| Crystal | Space group | System | Method | Remark | Result |
|---|---|---|---|---|---|
| Al2 Lu1 O6 Y1 | P-3m1 | - | HLE16 | - | ⟨ε∞⟩ 3.258; long-wavelength index of refraction (isotropic average) 1.805; optical anisotropy Δn (ne − no) -0.039 |
| HgZn3S4 | P3m1 | +2% biaxial strain in the (0001) plane | LDA | doubtful | ⟨ε∞⟩ 7.428; long-wavelength index of refraction (isotropic average) 2.725 |